Simulation summary

formula & space group & functional & formation energy per atom [eV atom⁻¹] \\
\hline
monoclinic Ba$_6$Cu$_2$N (barium copper nitride) & P2$_1$/c & r2SCAN & -0.14 \\
monoclinic C$_6$H$_5$BrN$_2$ & P2$_1$/c & r²SCAN+rVV10 & 0.00 \\
triclinic C$_{10}$H$_{18}$N$_8$NiO$_2$ & P$\bar{1}$ & r²SCAN+rVV10 & -0.12 \\
tetragonal Y-Zn compound Y$_3$Zn & P4/mmm & r2SCAN & -0.15 \\
trigonal Ba-Au-In-Ga compound Ba$_3$Au$_4$In$_2$Ga$_2$ & P$\bar{3}$m1 & r2SCAN & -0.60 \\
monoclinic Tb$_2$Fe$_2$Si$_2$C & C2/m & r2SCAN & -0.63 \\
VPt6Ag & P4/mmm & r2SCAN & -0.30 \\
monoclinic Sr$_3$Ir$_2$Ge$_4$ (strontium iridium germanide) & C2/m & r2SCAN & -0.65 \\
WPt9In2 & P4/mmm & r2SCAN & -0.40 \\
monoclinic K$_3$NpSi$_2$O$_8$ & C2/m & r2SCAN & -2.79 \\
orthorhombic Mg-Ti-Zn compound MgTi$_3$Zn$_4$ & Pmmm & r2SCAN & -0.19 \\
In2Ga2Sn & P4/mbm & r2SCAN & 0.11 \\
AgBi2TeO8 & C2/m & r2SCAN & -0.87 \\
NaYP4O12 & P21/c & r2SCAN & -2.65 \\
cubic Sr-Pt-Bi compound Sr$_3$Pt$_3$Bi$_4$ & I$\bar{4}$3d & r²SCAN+rVV10 & -0.72 \\
monoclinic Pb$_3$U$_2$Se$_8$ (lead uranium selenide) & C2/m & r²SCAN+rVV10 & -0.92 \\
monoclinic Ag$_3$PbCl$_2$F$_6$ & C2/m & r2SCAN & -1.43 \\
trigonal Ba-Sr-Ag-Bi compound BaSrAg$_2$Bi$_2$ & P$\bar{3}$m1 & r²SCAN+rVV10 & -0.76 \\
monoclinic SnIrS$_4$ (tin iridium sulfide) & P2/m & r²SCAN+rVV10 & -0.44 \\
monoclinic Hf$_2$V$_4$Ge$_3$C$_3$ & C2/c & r2SCAN & -0.64 \\
orthorhombic Sr-Ga compound SrGa & Cmcm & r2SCAN & -0.48 \\
Ni4AgAl5 & P4/mmm & r2SCAN & -0.55 \\
monoclinic Ti$_2$V$_4$Ga$_3$C$_3$ (titanium vanadium gallium carbide) & C2/c & r2SCAN & -0.69 \\
tetragonal Sr$_2$MnRh$_3$Ge$_4$ (strontium manganese rhodium germanide) & P$\bar{4}$m2 & r2SCAN & -0.64 \\
monoclinic La-Mg-Cu compound La$_2$Mg$_3$Cu$_2$ & C2/m & r2SCAN & -0.14 \\
monoclinic Fr$_4$Sb$_2$Se$_5$ & Cm & r²SCAN+rVV10 & -0.96 \\
orthorhombic Mg-Ag-Au compound MgAgAu$_2$ & Pmmn & r2SCAN & -0.36 \\
trigonal Hf$_4$CAs$_2$N & P$\bar{3}$m1 & r2SCAN & -1.26 \\
orthorhombic Sr-Rh-Al compound Sr$_2$Rh$_2$Al & Immm & r2SCAN & -0.53 \\
monoclinic Bi$_2$IrSe$_4$Cl & C2/m & r²SCAN+rVV10 & -0.53 \\
Ni14AlGe & P4/mmm & r2SCAN & -0.14 \\
trigonal K$_3$LiCu$_2$F$_9$ (potassium lithium copper fluoride) & P$\bar{3}$m1 & r2SCAN & -2.54 \\